Calculated properties

Within r²SCAN, Ti diffusion along the coincidence interface of Cu(111) with bcc Ta(110) (matched at 14:10 surface cells, rotated by 10.2°, Ta strained by 3.1% and -2.7%) (remark: this method missed its lab check; an idealized interface) is found to have an Em(Ti_Cu–V_Cu) along [-101] of 1.15 eV and an Em(Ti_Cu–V_Cu) along [1-21] of 1.15 eV.